Calculated properties

Hf4NiGa in P4/mcc, (110) surface, no spin
functional: PBEsol
surface formation energy: 2.14 J/m2